First-principles data

r2SCAN predicts that Ba<sub>3</sub>SrCa intermetallic (space group Cmcm) has an elastic stiffness C11 of 20.1 GPa, an elastic stiffness C12 of 8.8 GPa, an elastic stiffness C13 of 0.2 GPa, an elastic stiffness C22 of 11.9 GPa, an elastic stiffness C23 of 7.9 GPa and an elastic stiffness C33 of 21.3 GPa.
r2SCAN predicts that Ni<sub>15</sub>Ge<sub>4</sub>Si (space group P4/mmm) has a product of resistivity and electron mean free path along the least favourable axis of 42.5 ×10⁻¹⁶ Ω m² and a current spin polarisation P of 2 %.
r²SCAN+rVV10 shifted to the HSE06 gap gives C<sub>11</sub>H<sub>18</sub>Cl<sub>2</sub>N<sub>4</sub>OZn (space group P-1) a refractive index for 589 nm light polarised at an angle of 45° to the b-axis of 1.63, an index of refraction at 589 nm for light polarized 39° from the c-axis of 1.71 and a refractive index at 589 nm nearly normal to the bc plane of 1.79.
r2SCAN predicts that Hf3GaC (space group Cmcm) has a mean atomic volume of 16.9 Å^3/atom.
r2SCAN gives Na2CoSe2 (space group Ibam) a largest on-site spin moment (sphere-integrated) of 2.23 μB.
r2SCAN predicts that Au<sub>7</sub>Zn<sub>3</sub> intermetallic (space group C2/m) has a computed band-gap energy (incl. SOC) of 0.00 eV.
r2SCAN gives La6Ir3Pt (space group P21/m) a minimum lanthanum–iridium bond distance d<sub>min</sub> of 2.80 Å and a minimum lanthanum–platinum bond distance d<sub>min</sub> of 3.03 Å.
r2SCAN predicts that Fe<sub>2</sub>Al intermetallic (space group I4/mmm) has an interband ε<sub>2</sub> at 3 eV of 11 and an interband ε<sub>2</sub> at 5 eV of 6.0.
r2SCAN predicts that V4AlGeC2 (space group P-6m2) has a N(E<sub>F</sub>) of 0.42 per eV per atom.
r2SCAN gives Sc4MgGa5 (space group P4/mmm) a hyperbolic window width of 0.00 eV and an avg. Im ε<sub>inter</sub> for λ from 800 to 2500 nm of 39.
r2SCAN gives NdZnSn intermetallic (space group P6<sub>3</sub>/mmc) an interband ε<sub>2</sub> at 0.5 eV of 2.7, an interband ε<sub>2</sub> at 0.75 eV of 11, an interband ε<sub>2</sub> at 1 eV of 25, an interband ε<sub>2</sub> at 1.25 eV of 30, an interband ε<sub>2</sub> at 1.5 eV of 31 and an interband ε<sub>2</sub> at 2 eV of 19.
r2SCAN predicts that NbVIrPt intermetallic (space group Pmmm) has a reflectivity (450 nm) of 57 %, a reflectivity (550 nm) of 60 %, a reflectivity (633 nm) of 58 % and a reflectivity (650 nm) of 58 %.
r²SCAN+U gives perovskite MnGdO<sub>3</sub> an O 2p orbital occupancy per atom of 5.0 and a DOS-weighted average of E − E<sub>VBM</sub> over occupied O 2p states of -3.73 eV.
r2SCAN predicts that RhGaGe2 (space group Cmcm) has a reflectivity (450 nm) of 55 %, a reflectivity (550 nm) of 55 %, a reflectivity (633 nm) of 54 % and a reflectivity (650 nm) of 55 %.
r2SCAN gives CaCuAl3 (space group I4mm) a bulk modulus B of 74 GPa.
r2SCAN predicts that Ti<sub>4</sub>VIr<sub>3</sub> intermetallic (space group I4/mmm) has a magnetization M of 0.00 Bohr magnetons per atom.
HSE06 predicts that Be<sub>2</sub>PtBr<sub>8</sub> (beryllium platinum bromide) (space group C2/m) has a computed direct band gap of 2.33 eV, a computed band-gap energy (incl. SOC) of 2.17 eV and a computed smallest same-k valence-to-conduction gap with SOC of 2.31 eV.
r2SCAN predicts that Mg<sub>6</sub>In<sub>5</sub>Sn intermetallic (space group Immm) has an unscreened free-carrier plasma energy ħω_p of 8.56 eV, a smallest principal value of unscreened ħω_p of 7.95 eV, a lowest bulk plasmon energy of 11.75 eV, a plasmonic figure of merit −ε′/ε″ at 633 nm of 0.86, a solar-weighted absorptance of an optically thick sample of 17 % and a luminous transmittance T<sub>lum</sub> for a 10 nm thin film of 13 %.
r2SCAN predicts that ZrFeCoP<sub>2</sub> (zirconium iron cobalt phosphide) (space group I-4m2) has a largest on-site spin moment (sphere-integrated) of 1.26 μB.
r2SCAN gives Ni8Ga (space group I4/mmm) a bulk modulus B of 211 GPa.
r²SCAN+U predicts that Na<sub>2</sub>FeAlO<sub>4</sub> (sodium iron aluminum oxide) (space group P2/m) has an energy above the convex hull of 29 meV atom⁻¹ and a D<sub>calc</sub> of 3.99 g/cm³.
r2SCAN predicts that LiAg<sub>3</sub>Pt<sub>2</sub>O<sub>6</sub> (lithium silver platinum oxide) (space group C2/m) has a mean atomic volume of 12.6 Å^3/atom.
r2SCAN predicts that AlZnON (space group Pca2<sub>1</sub>) has a bulk modulus B of 177 GPa.
r2SCAN predicts that Pb<sub>2</sub>Rb<sub>2</sub>Ge<sub>2</sub>O<sub>7</sub> (space group P-3m1) has a Rb 4p orbital occupancy per atom of 6.0, a DOS-weighted average of E − E<sub>VBM</sub> over occupied Rb 4p states of -8.68 eV, a Pb 6s orbital occupancy per atom of 1.6, a DOS-weighted average of E − E<sub>VBM</sub> over occupied Pb 6s states of -5.20 eV, a Pb 6p orbital occupancy per atom of 1.2 and a DOS-weighted average of E − E<sub>VBM</sub> over occupied Pb 6p states of -2.04 eV.